Calculated properties

Ba6Sb3P in P21/c by r²SCAN+rVV10 => computed least direct gap slope with log volume 0.09 eV, hydrostatic bulk modulus 25.0 GPa
MgZrWO6 in #102 by DFT-r2SCAN => computed least direct gap slope with log volume -3.09 eV, hydrostatic bulk modulus 179 GPa
SrCa2Bi2 in P-3m1 by r²SCAN+rVV10 => computed least direct gap slope with log volume -2.33 eV, hydrostatic bulk modulus 30.3 GPa
Sr2CrOsO6 in R-3 by r²SCAN+U => computed least direct gap slope with log volume 0.94 eV, log moment slope with log volume 0.41, hydrostatic bulk modulus 184 GPa
MgHfSe3 in #36 by r²SCAN+rVV10 => computed least direct gap slope with log volume 2.74 eV, hydrostatic bulk modulus 29.8 GPa
Ba2AgCo3F12 in #12 by r²SCAN+U => computed least direct gap slope with log volume 5.85 eV, log moment slope with log volume 0.00, hydrostatic bulk modulus 52.3 GPa
Ge2SiAs3 in #12 by r²SCAN+rVV10 => computed least direct gap slope with log volume 4.59 eV, hydrostatic bulk modulus 22.7 GPa
1T-platinum disulfide by r²SCAN+rVV10 => computed least direct gap slope with log volume 3.38 eV, hydrostatic bulk modulus 23.9 GPa